vdW-DF-cx run on Zr₂TaIr (P4₂/mmc), cell parameters taken from Ti₂TaIr finished: calculated band gap = 0.0 eV
WC run on SrCaCdS₃ (C2/c) finished: formation energy = -1.6 eV atom⁻¹
HSE06 hybrid DFT run on Zn2SnSiAs4 (I-42m), at 1 GPa finished: dilatation ΔV/V = -1.402 %
HSE06 hybrid DFT run on HfGe₂ (Cmcm), under biaxial strain of -4.5% in the (010) plane (remark: without LO-TO splitting) finished: highest optical phonon frequency at Γ = 284 cm^-1
optB88-vdW run on MgHgS₂ (Cm) (remark: doubtful) finished: hole effective mass (harmonic mean over directions) = 1.466 m₀
DFT (PBEsol) run on RbCO₃ (R3̄c), cell parameters taken from CsCO₃ finished: minimum optical phonon frequency ω_min at the Γ point (imaginary modes negative) = 46.76 cm^-1
r2SCAN meta-GGA run on Na3HF2 (Immm) finished: unit-cell parameter a = 3.291 Å, lattice constant b = 4.642 Å, c-axis lattice parameter = 9.869 Å, ρ = 2.379 g/cm³, average nearest-neighbor distance = 2.305 Å, smallest first-neighbour distance of hydrogen = 2.321 Å
HISS run on Zn4TeSeCl4 (C2/m) finished: calculated band gap = 0.0 eV